Simulation summary

gas-phase ion-pair formation e⁻ + Se(iPr)Cl → Se(iPr)⁺ + Cl⁻ + e⁻ by PBE0-D3(BJ)//ωB97X-D3(BJ) (remark: not checked against measurements) -> thermochemical threshold energy at 0 K 7.69 eV
a-In–Ga–Zn–O with cation ratio In:Ga:Zn = 2:1:3, H atom (neighbours Zn at 1.75 Å (which has 3 O), In at 2.11 Å (5 O), Zn at 2.20 Å (4 O); nearest O at 2.74 and 2.93 Å) at an O vacancy holding one H (charge 0; as H on metal; the missing O was bonded to 1 In and 3 Zn; nearest metals Zn at 1.9 Å, Zn at 2.2 Å, In at 2.2 Å, Zn at 2.4 Å and Zn at 3.2 Å) by LAK on r2SCAN geometries (remark: not checked against measurements; a learned potential made the glass; it may ionize in a larger cell; this form is never the stable one in HSE06) -> isotropic ¹H hyperfine coupling 13.1 MHz, principal ¹H hyperfine value (smallest in size) 11.8 MHz, principal ¹H hyperfine value (middle in size) 12.0 MHz, principal ¹H hyperfine value (largest in size) 15.4 MHz
gas-phase dissociative ionization e⁻ + NMe2Pr → CH3NCH2CH2CH3⁺ (rearranged) + CH3 + 2 e⁻, parent molecule: N,N-dimethylpropylamine by B2GP-PLYP-D3(BJ)//ωB97X-D3(BJ) (remark: this method's mean absolute error is over its lab check's limit) -> thermochemical threshold energy at 0 K 8.24 eV
decomposition of surface-bound C$_{2}$H$_{5}$ to surface-bound CH$_{3}$CH and hydrogen adatom on Ni(111) by r2SCAN+rVV10//rev-vdW-DF2 (remark: the same calculation in rev-vdW-DF2 missed its lab check) -> activation barrier from the adsorbed reactant 0.50 eV